Calculated properties

* Fe2Co7 (P-31m): OFR2 density of states within about 0.2 eV of the Fermi level 0.864 states/eV per atom, spin polarisation near the Fermi level -68.01 %, largest spin moment on one atom 2.561 μB
* BaBiSeS (R3m): TPSS density of states within about 0.2 eV of the Fermi level 0.467 states/eV per atom, mean Fermi velocity 4.056 10⁵ m/s
* Cr5Fe3 (Cmmm): r2SCAN (remark: doubtful) density of states within about 0.2 eV of the Fermi level 0.588 states/eV per atom, spin polarisation near the Fermi level 38.29 %, shear modulus (Hill average) 96.62 GPa, Young's modulus (Hill average) 224.1 GPa, largest spin moment on one atom 2.863 μB, Poisson's ratio (Hill average) 0.160
* ZnSe (zinc(II) selenide) (No. 194): PBEsol density of states within about 0.2 eV of the Fermi level 0.157 states/eV per atom, mean Fermi velocity 3.542 10⁵ m/s, energy relative to the rocksalt structure 13.99 meV/atom
* In2AgAuNi (No. 156), -1% [11-20] uniaxial strain: MS0 density of states within about 0.2 eV of the Fermi level 0.472 states/eV per atom
* Pd4B (No. 166): r2SCAN density of states within about 0.2 eV of the Fermi level 0.527 states/eV per atom
* MnFePd2 (I4/mmm), on the lattice of TiFePd2: r2SCAN-L density of states within about 0.2 eV of the Fermi level 0.812 states/eV per atom, mean Fermi velocity 3.041 10⁵ m/s, spin polarisation near the Fermi level -66.03 %, largest spin moment on one atom 3.883 μB
* PrFeSiGe (Amm2): PBEsol density of states within about 0.2 eV of the Fermi level 1.815 states/eV per atom, spin polarisation near the Fermi level 73.08 %, largest spin moment on one atom 1.983 μB